Calculated properties

Calculations on gaseous AlCl3(OH2)⁺ (doublet, cation of: aquatrichloroaluminium) with ωB97X-D3(BJ) yield a length of the shortest bond between central Al and ligand Cl of 2.036 Å, a max. central atom-ligand distance d(Al-Cl) of 2.159 Å, an Al–O separation of 1.867 Å, a minimum Cl-Al-Cl angle of 76 degrees, a largest Cl–Al–Cl bond angle of 129 degrees and a min ∠Cl-Al-O of 105 degrees.